1. cubic CaO (No. 225), under [111] uniaxial tensile stress: DFT-r2SCAN E (small strain) 194 GPa
2. hexagonal Ge₃N₄ (No. 176), β-Si₃N₄ prototype, stretched along [101̄0] with all other strains free to relax: DFT-r2SCAN E (small strain) 205 GPa
3. hexagonal TiSi₂ (No. 180), C40 crystal, stretched in the [0001] direction, cell otherwise free to relax: DFT-r2SCAN E (small strain) 406 GPa
4. cubic MgAl₂O₄ (No. 227), spinel structure, uniaxial tension along [100], other stresses relaxed: DFT-r2SCAN E (small strain) 171 GPa